Simulation summary

Na2CoTcO4 in P2/m, double counting: following, kelvin: 600
functional: PBEsol+DMFT at 600 K, paramagnetic
calculated energy gap of the paramagnetic state from dynamical mean-field theory: 1.4 eV
DMFT long-time local moment along one axis in the paramagnetic state, maximum over sites: 2.9 μ_B
largest unscreened (instantaneous) local moment along one axis within DMFT: 2.90 μ_B